DFT results

Within r²SCAN, monoclinic V5MoRu2C2N2 (space group C2) is found to have a mean interatomic distance between molybdenum and its 3 nearest neighbouring atoms of 2.096 Å and a mean interatomic distance between vanadium and its 3 nearest neighbouring atoms of 2.025 Å.